Crystal & Symmetry & Method & Real permittivity ε′ at 633 nm & ε″(633 nm) \\
\hline
CaK8Se6 & I-42m, no. 121 & r2SCAN+rVV10 & 2.7 & 0.09 \\